Within r²SCAN with HSE06 band edges, the silicon interstitial in boron carbide in Cm (at the chemical-potential limit giving the lowest formation energy, Δμ(Si) = -0.08 eV (elemental reference)) (remark: a lower state may be missing; not checked against measurements) is found to have a formation energy with Fermi level at valence band top (charge -3) of 15.69 eV. Within RPBE//rev-vdW-DF2, the reaction Si3H8* → SiH3SiH2* + SiH3* on Si-terminated PtSi(011) (axes b < a < c) precovered with 6.3 Cl per nm² (1.58 nm² surface supercell) (remark: not checked against measurements; the surface itself rearranges) is found to have a reaction energy (each species adsorbed separately) of 1.19 eV. Within DFT (r2SCAN), a Ga atom (bonded to 4 O; 2.98 Å from the defect) at interstitial H (charge +1; as a hydroxyl; nearest metals Zn at 2.4 Å, In at 2.5 Å, Zn at 2.7 Å, In at 2.7 Å and Ga at 3.0 Å) in a-InGaZnO (In:Ga:Zn = 2:1:3) (remark: such values missed their lab check; a learned potential made the glass; includes a lasting rearrangement of the glass) is found to have a quadrupole coupling C_Q of ⁷¹Ga of -9.7 MHz and a field-gradient asymmetry η of 0.84. A defect pair of tungsten substituting for hafnium and strontium substituting for hafnium in baddeleyite-type hafnia (ground-state configuration in each charge state) was studied in DD-r²SCAN (remark: the supercell may bias an open shell's anisotropy; not checked against measurements), where its lowest principal value of the elastic dipole (positive if it expands the crystal) (charge -1, Fermi level at the valence band top) equals 5.9 eV, its middle principal value of the elastic dipole (positive if it expands the crystal) (charge -1, Fermi level at the valence band top) equals 11.3 eV and its highest principal value of the elastic dipole (positive if it expands the crystal) (charge -1, Fermi level at the valence band top) equals 17.2 eV. Within r²SCAN+rVV10 with HSE06 band edges, the titanium interstitial in 2H-molybdenum ditelluride (remark: a lower state may be missing; less sure for a partly filled d or f shell; a charge may not be stable) is found to have a transition level above valence band (0/-1) of 0.97 eV, a transition level below conduction band (0/-1) of 0.22 eV, a transition level above valence band (-1/-2) of 1.17 eV and a transition level below conduction band (-1/-2) of 0.02 eV. one Sc atom on a free-standing 1H-WS2 sheet with a WS3 vacancy complex cut from the top side, three S neighbours of the missing W being absent (initial adsorption site, atom arriving from below) was studied in r²SCAN+rVV10, where its Bader charge of Sc equals 1.60 e, its Hirshfeld moment of Sc equals 0.01 μB, its net spin moment equals 1 μB, its shortest Sc-S distance equals 2.38 Å and its shortest Sc-W distance equals 2.90 Å. the Ti(C6H6)2(g)/SiH4(g) process that deposits one formula unit of solid TiSi and evolves 2 C6H6(g) and 2 H2(g) was studied in ωB97M(2) with measured sublimation enthalpies and rev-vdW-DF2's formation energy of the solid (remark: the same calculation in ωB97M-V missed its lab check), where its reaction enthalpy at 298 K equals -1.76 eV. the TaN/o-Hf0.5Zr0.5O2/TaN stack in short circuit ((001)-oriented Pca2_1 film, Ta-terminated (111) electrodes) (8 cation planes thick, ordered alloy, rock-salt TaN strained to fit the film, abrupt single-domain model, polarization counted from cubic fluorite, with 1/2 O removed and 1/2 N added for each outermost cation at its top interface, polarized away from the top interface, at the interface that the polarization points toward) was studied in r²SCAN+rVV10 (remark: not checked against measurements; an electrode reconstructed), where its areal density of contacts from the film's Zr to the electrode's Ta equals 16.4 per nm², its shortest length of contacts from the film's Zr to the electrode's Ta equals 2.92 Å and its mean length of contacts from the film's Zr to the electrode's Ta equals 3.37 Å.